DFT results

Calculations on SnSbTe3 in P2_1/m with vdW-DF-cx yield a formation energy from the elements of -0.1 eV per atom. Calculations on CeHf7O16 in P1 with r²SCAN+rVV10 yield a net magnetic moment μ of 0.0 μB/atom.